FeCuK$_{2}$Cl$_{6}$ (Fm-3m) | r2SCAN+U | volume per atom 23.4 Å³ per atom
PbNa$_{6}$Br$_{8}$ (Fm-3m) | r2SCAN shifted to the HSE06 gap with spin–orbit coupling | direct absorption onset at α = 10 μm⁻¹ 4.13 eV | coefficient of direct absorption for 589 nm light 0.00 per μm | maximum theoretical PV efficiency for a 0.5-micrometer-thick absorber (direct absorption only) 0.0 %
BiAgLi$_{2}$I$_{6}$ (R3) | r2SCAN+rVV10 | ⟨V$_{Bader}$⟩(Li) 4.2 Å³ | ⟨V$_{Bader}$⟩(Ag) 21.2 Å³ | ⟨V$_{Bader}$⟩(Bi) 24.6 Å³ | ⟨V$_{Bader}$⟩(I) 46.8 Å³
ScTaP2 (R3m) | r²SCAN | ΔE$_{f}$ -1.28 eV/atom